Computed values

formula & space group & case & theory & work function [eV] \\
\hline
Zr2AsTe2 & R-3m & (0001) surface & r2SCAN+rVV10 & 5.06 \\
AuBaSi(031) surface & Immm & - & r2SCAN & 3.07 \\